{"compound": "orthorhombic Zr2TiCo3Cu6 intermetallic", "space_group": "Fmmm", "method": "EAM (force field)", "remark": "doubtful: it relaxed to a cell whose proportions differ from the given one's by over 8%", "maximum phonon frequency at Γ (simulation cell) [cm⁻¹]": 305.8, "mixing energy relative to ZrCoCu2 and TiCoCu2 in the I4/mmm structure [meV/atom]": -6.023}
{"compound": "orthorhombic In2ZnPdIr2Hf3", "space_group": "Amm2", "method": "PBEsol", "average volume per atom [A^3/atom]": 17.6}
{"compound": "rhombohedral Co4Ga3Sn intermetallic", "space_group": "R-3m", "method": "r2SCAN", "density of states N(E) averaged over approximately E_F ± 0.4 eV [states/eV per atom]": 0.412, "DOS spin polarization near E_F [%]": 8.30, "largest single-site spin moment (m_max) [Bohr magnetons]": 0.837}
{"compound": "monoclinic titanium molybdenum silicide Ti4Mo2Si5", "space_group": "C2/c", "system": "Ge-for-Si substitution (next to 4 Mo, 3 Si and 3 Ti), 1 in 20", "method": "HSE06", "density of states N(E) averaged over approximately E_F ± 0.4 eV [states/eV per atom]": 0.311}